Simulation summary

CuPtTiMg in #216 (fixed MgTiPtPd cell) was studied in PBEsol, where its e-ph coupling constant equals 0.575 and its electron mean free path at room temperature equals 2.432 nm. Within r2SCAN+SOC, Pb3SnIr2 in #224 (+4.5% [001]/[110] shear strain) is found to have a shearing stress of 0.989 GPa. ZnCd2Se2Te in #119 was studied in LDA, where its lowest ω_opt(Γ) (< 0 if imaginary) equals 36.11 1/cm. ordered Hf1.5Ti0.5Rh in #99 was studied in HSE06, where its lowest ω_opt(Γ) (< 0 if imaginary) equals 64.61 1/cm. Cu4Ti3 in #139 (uniaxial [001] strain of +1%, laterally clamped) was studied in r2SCAN, where its lowest ω_opt(Γ) (< 0 if imaginary) equals 115.3 1/cm. Lu3LaTe4F4 in #44 was studied in PBEsol, where its bulk elastic modulus equals 84 GPa. TiNb5N6 in P-62m was studied in HSE06, where its V/N equals 10.3 A^3/atom. Ruddlesden–Popper Cd2Cs3Cl7 was studied in SevenNet-0 (machine-learned potential), where its enthalpy of formation equals -1.65 eV atom⁻¹. KFrCl2 in #166 was studied in r2SCAN+D3(BJ), where its V/N equals 36.9 A^3/atom. Within r2SCAN+D3(BJ), ordered LiIn0.5Al0.5Se2 in #82 is found to have a hole effective mass (harmonic mean over directions) of 0.667 m₀. LiNO2 in Amm2 was studied in HSE06 (remark: doubtful: it relaxed to a cell whose proportions differ from the given one's by over 8%), where its enthalpy of formation equals -0.81 eV atom⁻¹. Experiment gives LiNO2 (phase not stated) a formation enthalpy of -372.4 kJ/mol, or -0.9649 eV/atom (298 K). WTi4C5 in P-6m2 was studied in PBEsol, where its calculated energy gap equals 0.00 eV.